Simulation summary

rhombohedral chromic bromide, 2D sheet, 1L by hybrid DFT (HSE06) -> IP 7.46 eV
Be2KBO3F2 [R32], substitutional N impurity at the O site, substituted fraction x = 1/12 by DFT-PBE -> net spin magnetic moment per cell 1 Bohr magnetons, largest on-site spin moment 0.402 Bohr magnetons
PtZrP2F2 [Pm], 2D sheet, 1L by PBE+D3(BJ) (remark: doubtful) -> cell length a 3.712 Å, unit-cell parameter b 4.469 Å
wurtzite InAs [P63mc], (11-20) surface, 12.9 Å film by DFT-PBEsol -> IP 4.98 eV [observed: InAs (F-43m): ionisation energy 5.42 eV]
ordered Cs0.5K0.5MgF3 [Fm-3m] by PET-MAD-S 1.6 (machine-learned potential) -> volume 13.8 Å³/atom
chalcopyrite CuBS2 (110), 5.3 Å thin film by DFT-PBE -> IP 5.56 eV
ordered GeS0.5Se0.5, neutral S vacancy in a sheet, supercell size: 36 atoms, reference: pure elements by PET-OMat-S (machine-learned potential) (remark: doubtful: it relaxed to a cell whose proportions differ from the given one's by over 8%) -> defect formation enthalpy ΔH_f 2.10 eV
indium monoiodide [C2/c] by DFT (r2SCAN) -> cell length a 4.875 Å, unit-cell parameter b 12.90 Å, c-axis lattice parameter 4.820 Å